Simulation summary

Formula & Symmetry & System & Theory & Mean density of states in a window of roughly ±0.4 eV centred on EF [states/eV per atom] \\
\hline
Nb4As3P & Cm & Sb substituting for P, 1 in 6 & r²SCAN & 0.248 \\
Hf2Al4C5 & R-3m & In on the Al site (InAl) (site 1 of 2), 25% In doping & LDA & 0.133 \\